HSE06 on r²SCAN+rVV10 geometries predicts that polar orthorhombic (Pca21) ZrO2 with Si on 3.12% of the cation sites and Ce on 3.12% of the cation sites (stress-free, one quasi-random Zr30SiCeO64 cell, lowest unconstrained path found for polarization reversal in 32 formula units) has a calculated band gap (at the transition state) of 4.0 eV.